Q: What does LAK on r2SCAN geometries give for an O atom (bonded to 4 Zn at 1.96 to 2.00 Å) in amorphous form of InGaZnO4 (non-defective cell, melt-quench realization 8) (remark: such values missed their lab check; a learned potential made the glass)?
A: The NQCC C_Q for ¹⁷O is 1.40 MHz.